With HSE06, we obtain for an O vacancy in the interfacial region between Al$_{2}$O$_{3}$ and the As-terminated In$_{0.5}$Ga$_{0.5}$As(001) substrate (4.1 Å into the amorphous Al2O3 from interface 1, the upper As-terminated (001) face of In0.5Ga0.5As against Al2O3, at a site bonded to 3 Al) (remark: one site in one model; shallow levels aren't counted) a thermodynamically stable charge state for all Fermi levels in the In$_{0.5}$Ga$_{0.5}$As gap of 0.00 e.